First-principles data

Compound	Space group	Theory	Result
Mn3PaO6	P1	DFT-r2SCAN	formation energy -2.58 eV per atom
barium arsenate	R-3m	DFT-r2SCAN	phonon thermal conductivity κph in the direction where it is highest, from the Boltzmann equation with r2SCAN at room temperature 1.65 W m-1 K-1
Ba3BiRuIrO9	Cc	DFT-r2SCAN	formation energy -1.96 eV per atom
OsSi	Pm-3m	DFT-r2SCAN	transport spin polarization (negative if minority spins dominate) 0.00 %; lowest Drude plasma frequency in any crystal direction 6.18 eV; maximum plasma frequency over all directions 6.18 eV; ρ0λ 16.3 10⁻¹⁶ Ω m²; minimum ρλ over the transport axes 16.3 10⁻¹⁶ Ω m²; highest ρλ among the transport axes 16.3 10⁻¹⁶ Ω m²